Simulation summary

Q: What does HSE06@PBE give for SO6I2 in C2/c?
A: The calculated band gap Eg is 2.99 eV.

Task: estimate the GFN1-xTB (tight binding) result for HfGeSi4N8 in R3m.
Answer: calculated band gap Eg 1.84 eV

Task: estimate the hybrid DFT (HSE06) result for Hf6ZrTiO16 in Amm2.
Answer: calculated band gap Eg 5.06 eV

Experiment gives GeS (Pnma) a band gap of 1.7 eV (approximate value).
Task: estimate the hybrid DFT (HSE06) result for orthorhombic germanium(II) sulfide.
Answer: calculated band gap Eg 1.72 eV